Computed values

Calculations on a Zn atom (neighbours O at 1.88, 1.89, 1.97 and 2.13 Å; nearest metal Ga at 2.92 Å; 4.53 Å from the defect) at an O vacancy (charge +1; the missing O was bonded to 1 Ga and 2 Zn; nearest metals Zn at 1.8 Å, Ga at 1.8 Å, Zn at 2.3 Å, Zn at 2.6 Å and Zn at 3.2 Å) in amorphous form of InGaZnO4 with LAK on r2SCAN geometries (remark: a learned potential made the glass; it may ionize in a larger cell; this form is never the stable one in HSE06) yield a l = 0 component of the spin population in the atom's PAW augmentation sphere of 0.004 electrons, a p-projected spin density integrated over the atomic PAW sphere of 0.003 electrons and a d-projected spin population within the atomic PAW sphere of 0.001 electrons.

With LAK on r2SCAN geometries, we obtain for an O atom (neighbours Ga at 1.80 Å (which has 4 O), Ga at 1.83 Å (3 O); 2.41 Å from the defect) at an O vacancy (charge +1; the missing O was bonded to 3 Ga; nearest metals Ga at 1.8 Å, Ga at 2.1 Å, Ga at 2.6 Å, Ga at 3.1 Å and Ga at 3.1 Å) in amorphous ternary oxide containing gallium and zinc in a mole ratio of 5 to 1 (remark: a learned potential made the glass; this form is never the stable one in HSE06) a l = 0 component of the spin population in the atom's PAW augmentation sphere of 0.008 electrons and a p-projected spin density integrated over the atomic PAW sphere of 0.092 electrons.

Calculations on a Ga atom (neighbours O at 1.80, 1.84 and 1.91 Å; nearest metal Ga at 2.77 Å; 1.78 Å from the defect) with the most spin in its sphere at an O vacancy (charge +1; the missing O was bonded to 3 Ga; nearest metals Ga at 1.7 Å, Ga at 1.8 Å, Ga at 2.3 Å, Ga at 2.7 Å and Ga at 3.4 Å) in amorphous ternary oxide containing indium and gallium in a mole ratio of 1 to 5 with HSE06 on r2SCAN geometries (remark: a learned potential made the glass; the structure isn't a minimum in HSE06; this form is never the stable one in HSE06) yield a l = 0 component of the spin population in the atom's PAW augmentation sphere of 0.073 electrons, a p-projected spin density integrated over the atomic PAW sphere of 0.085 electrons and a d-projected spin population within the atomic PAW sphere of 0.009 electrons.